First-principles data

Within DFT-PBEsol, the (110) face of Al2PAs (I-42d) (9.8 Å thick film) is found to have an E_vac − E_CBM of 4.74 eV.